DFT results

Compound  Symmetry  System  Functional  Remark  Result  experiment
Ag₂Ba₃O₅  Cmcm, no. 63  -  HSE06  -  calculated direct band gap 1.26 eV  -
Al₂Ga₃Zn₃CdCsTe₃Se₉  P1, no. 1  -  r2SCAN+rVV10  -  mean atomic volume 26.9 Å^3/atom  -
Rb7Ti8O20  P21/m  -  r2SCAN  -  mass per unit volume 3.58 g/cm^3; decomposition energy (negative if stable) 51 meV atom⁻¹; cohesive energy 5.70 eV/atom  -
CdNi₅B₄  C2/m, no. 12  -  r2SCAN  -  mass per unit volume 8.06 g/cm^3; decomposition energy (negative if stable) 40 meV atom⁻¹; cohesive energy 5.12 eV/atom; density of states at the Fermi energy 0.35 per eV per atom  -
In₃Pd  Cmcm, no. 63  -  r2SCAN  -  E_f -0.34 eV/atom  -
Ta2MoN3  P-62m  (11-20) surface  r2SCAN  -  specific surface energy 2.30 J/m²  -
Cu3PSe2S2  Fmm2  -  r2SCAN  -  shear modulus G 33 GPa; Young's modulus of elasticity 87 GPa  -
GaInAs₂  I-42d, no. 122  -  HSE06  -  calculated energy gap 0.86 eV  Ga0.5In0.5As (alloy, F-43m): band gap 0.72 eV (polycrystal, 300 K, direct, n = 5e16 to 2.5e18 cm-3, photoconductivity)
Ag2Hg4Ni3F30  P-3  -  r2SCAN+rVV10  -  E_f -1.45 eV/atom  -
Al₃Zr₃N  Fd-3m, no. 227  -  r2SCAN  -  mean atomic volume 16.5 Å^3/atom  -
TiRuTe  F-43m  (110) surface  r2SCAN+rVV10  -  valence band maximum below the vacuum level 4.17 eV  -
ZnNa₄TeO₆  C2/m, no. 12  (010) surface  r2SCAN  -  specific surface energy 0.71 J/m²  -
Hf₇O₈N₄  P-1, no. 2  neutral hafnium vacancy  r2SCAN  -  total magnetic moment difference (cell with one vacancy minus perfect cell) 0.00 Bohr magnetons  -
In₂Sc₃KSe₂S₄  C2/m, no. 12  -  HSE06  -  calculated energy gap 1.47 eV  -
Th2Nb2C3  C2/m  -  r2SCAN  -  γ (most stable face and termination) 1.16 J/m²; WF of the most easily formed facet in its most stable termination 2.79 eV  -
Ba4Bi2Te  I-42d  (100) surface  r2SCAN+rVV10  may be polar  specific surface energy 0.70 J/m²  -